Computed values

In experiments on the interface of Ge with ZnSe, the conduction band offset is 0.51 eV (in size, average value, amorphous and crystalline Ge, photoemission).
Task: estimate the HSE06 + SOC result for ZnSe/Ge on MgS(110) (remark: this method failed a lab check: barrier for electrons).
Answer: conduction-band offset (second layer minus the first layer) -0.0528 eV

Q: What does r2SCAN+rVV10 give for double perovskite tricalcium tungstate (010) with an antifluorite diiridium phosphide (110) overlayer (remark: this method failed a lab check: work of separation)?
A: The interface separation energy is 1.50 J/m².

Q: What does r2SCAN+rVV10 give for rhombohedral sodium lutetium sulfide (0001) with a fcc actinium(111) overlayer, coincidence cell 2 (remark: this method failed a lab check: work of separation)?
A: The interface separation energy is 0.755 J/m².

Task: estimate the r2SCAN+rVV10 result for monoclinic Gd3BiO3(20-1) with a cubic calcium oxide (100) overlayer.
Answer: interface separation energy 0.675 J/m², shortest distance across the interface 2.23 Å and interfacial dipole shift -2.83 eV

Task: estimate the r2SCAN+rVV10 with HSE06 band edges result for I4/mmm Pt2Si(101) on R-3c AlF3(01-12) (remark: this method failed a lab check: a barrier's change between two metals on one substrate).
Answer: Schottky barrier to the conduction band 2.34 eV and Schottky barrier to the valence band 8.41 eV

Task: estimate the r2SCAN result for the (10-10) surface plane of C14 VBe2 (No. 194).
Answer: surface energy σ 2.82 J/m²

Task: estimate the r2SCAN+rVV10 with HSE06 band edges result for Pnma ZrGe(110) on Cmc21 ZrGeTe4(010) (remark: this method failed a lab check: a barrier's change between two metals on one substrate).
Answer: Schottky barrier to the conduction band 0.398 eV and Schottky barrier to the valence band 0.240 eV

Task: estimate the r2SCAN+rVV10 result for Fm-3m Ir2P(110) on Fd-3m La2Hf2O7(110) (remark: this method failed a lab check: work of separation).
Answer: interface separation energy 1.02 J/m²